Ba2Mg4GaSi3 (space group P-4m2) by DFT (r2SCAN) => shortest Mg–Si distance 2.70 Å, shortest Mg–Ga distance 2.76 Å, shortest Ba–Si distance 3.54 Å
Pd3Ag2Au (space group P21/m) by DFT (r2SCAN) => shortest Pd–Ag distance 2.79 Å, shortest Pd–Au distance 2.82 Å